cubic K4Sr(CN2)3 (Im-3m) was studied in r²SCAN, where its average K Bader charge equals 0.82 e, its average Sr Bader charge equals 1.62 e, its average C Bader charge equals 1.64 e and its average N Bader charge equals -1.64 e.
Rb3IrF6 (C2/m) was studied in r²SCAN, where its average Rb Bader charge equals 0.91 e, its average Ir Bader charge equals 1.70 e and its average F Bader charge equals -0.74 e.
Ca3Mg7Rh4 (C2/m) was studied in r²SCAN, where its average Ca Bader charge equals 1.33 e, its average Mg Bader charge equals 1.31 e and its average Rh Bader charge equals -3.28 e.
Within r²SCAN, tetragonal Cu2Au2Sn (P4/mbm) is found to have an average Cu Bader charge of 0.22 e, an average Au Bader charge of -0.49 e and an average Sn Bader charge of 0.54 e.
RbH2TeCl8 (P-1) was studied in r²SCAN+rVV10, where its average Rb Bader charge equals 0.90 e, its average H Bader charge equals 0.36 e, its average Te Bader charge equals 2.03 e and its average Cl Bader charge equals -0.46 e.
monoclinic Fr2MoO2S2 (C2/c) was studied in r²SCAN+rVV10, where its average Fr Bader charge equals 0.87 e, its average Mo Bader charge equals 2.20 e, its average O Bader charge equals -1.03 e and its average S Bader charge equals -0.94 e.
tetragonal Zr4RuRh3 (P4/mmm) was studied in r²SCAN, where its average Zr Bader charge equals 1.56 e, its average Ru Bader charge equals -1.56 e and its average Rh Bader charge equals -1.57 e.
trigonal LiBaScF6 (P-31c) was studied in r²SCAN, where its average Li Bader charge equals 0.92 e, its average Ba Bader charge equals 1.77 e, its average Sc Bader charge equals 2.23 e and its average F Bader charge equals -0.82 e.
tetragonal La2Ni3RhSi4 (P-4m2) was studied in r²SCAN, where its average La Bader charge equals 1.52 e, its average Ni Bader charge equals -0.62 e, its average Rh Bader charge equals -1.08 e and its average Si Bader charge equals -0.02 e.
rhombohedral Ba3CaRuO6 (R-3c) was studied in r²SCAN, where its average Ba Bader charge equals 1.53 e, its average Ca Bader charge equals 1.51 e, its average Ru Bader charge equals 1.72 e and its average O Bader charge equals -1.30 e.
tetragonal La5AgGa2 (I4/mcm) was studied in r²SCAN, where its average La Bader charge equals 0.95 e, its average Ag Bader charge equals -1.81 e and its average Ga Bader charge equals -1.48 e.
pyrochlore Nd2Tc2O7 was studied in r²SCAN, where its average Nd Bader charge equals 2.23 e, its average Tc Bader charge equals 2.14 e and its average O Bader charge equals -1.25 e.
Within r²SCAN+rVV10, NbH10C4OS2Cl3 (P1) is found to have an average Nb Bader charge of 2.43 e, an average H Bader charge of 0.08 e, an average C Bader charge of -0.12 e, an average O Bader charge of -0.89 e, an average S Bader charge of -0.05 e and an average Cl Bader charge of -0.60 e.
CaY2Ir2 (P4/mbm) was studied in r²SCAN, where its average Ca Bader charge equals 1.18 e, its average Y Bader charge equals 1.61 e and its average Ir Bader charge equals -2.19 e.
Within r²SCAN, rhombohedral BaGa2Sb2O7 (R32) is found to have an average Ba Bader charge of 1.71 e, an average Ga Bader charge of 1.94 e, an average Sb Bader charge of 1.86 e and an average O Bader charge of -1.33 e.
orthorhombic Sr4Pd3Sn (Pmm2) was studied in r²SCAN, where its average Sr Bader charge equals 1.31 e, its average Pd Bader charge equals -1.38 e and its average Sn Bader charge equals -1.09 e.
Within r²SCAN, monoclinic SrAgAl (P21/c) is found to have an average Sr Bader charge of 1.34 e, an average Ag Bader charge of -1.52 e and an average Al Bader charge of 0.18 e.
RbNiU2S4 (Cmcm) was studied in r²SCAN, where its average Rb Bader charge equals 0.80 e, its average Ni Bader charge equals 0.29 e, its average U Bader charge equals 1.90 e and its average S Bader charge equals -1.22 e.
monoclinic NbS3 (P21/m) was studied in r²SCAN+rVV10, where its average Nb Bader charge equals 1.90 e and its average S Bader charge equals -0.63 e.
monoclinic K3Al4(PO4)2F9 (P21/m) was studied in r²SCAN, where its average K Bader charge equals 0.91 e, its average Al Bader charge equals 2.64 e, its average P Bader charge equals 3.91 e, its average O Bader charge equals -1.63 e and its average F Bader charge equals -0.90 e.
orthorhombic La5As4S (Immm) was studied in r²SCAN+rVV10, where its average La Bader charge equals 1.66 e, its average As Bader charge equals -1.71 e and its average S Bader charge equals -1.45 e.
orthorhombic ScNiRu (Imma) was studied in r²SCAN, where its average Sc Bader charge equals 1.55 e, its average Ni Bader charge equals -0.57 e and its average Ru Bader charge equals -0.98 e.
Within r²SCAN, orthorhombic BaPd5P3 (Cmcm) is found to have an average Ba Bader charge of 1.34 e, an average Pd Bader charge of -0.10 e and an average P Bader charge of -0.28 e.
triclinic Li5MnO4 (P-1) was studied in r²SCAN+U, where its average Li Bader charge equals 0.88 e, its average Mn Bader charge equals 1.71 e and its average O Bader charge equals -1.52 e.
orthorhombic C5H4BrNO (Pna21) was studied in r²SCAN+rVV10, where its average C Bader charge equals 0.35 e, its average H Bader charge equals 0.23 e, its average O Bader charge equals -1.23 e, its average N Bader charge equals -1.35 e and its average Br Bader charge equals -0.07 e.
Within r²SCAN+rVV10, orthorhombic YGeBi (Cmcm) is found to have an average Y Bader charge of 1.63 e, an average Ge Bader charge of -1.10 e and an average Bi Bader charge of -0.53 e.
Within r²SCAN+rVV10, C10H6N6O3 (P-1) is found to have an average C Bader charge of 0.30 e, an average H Bader charge of 0.14 e, an average O Bader charge of -0.72 e and an average N Bader charge of -0.28 e.
Within r²SCAN+rVV10, monoclinic RbP2Po (P21/m) is found to have an average Rb Bader charge of 0.77 e, an average P Bader charge of -0.15 e and an average Po Bader charge of -0.46 e.
orthorhombic Cs2ThMo3O12 (Pnnm) was studied in r²SCAN, where its average Cs Bader charge equals 0.92 e, its average Th Bader charge equals 2.89 e, its average Mo Bader charge equals 2.72 e and its average O Bader charge equals -1.07 e.
Within r²SCAN, V12CoGe3 (Pmmm) is found to have an average V Bader charge of 0.47 e, an average Co Bader charge of -1.46 e and an average Ge Bader charge of -1.41 e.
tetragonal Y2MnRh4P3 (P-4m2) was studied in r²SCAN, where its average Y Bader charge equals 1.79 e, its average Mn Bader charge equals 0.68 e, its average Rh Bader charge equals -0.65 e and its average P Bader charge equals -0.55 e.
orthorhombic Hf3GeN (Cmcm) was studied in r²SCAN, where its average Hf Bader charge equals 1.30 e, its average Ge Bader charge equals -1.92 e and its average N Bader charge equals -1.98 e.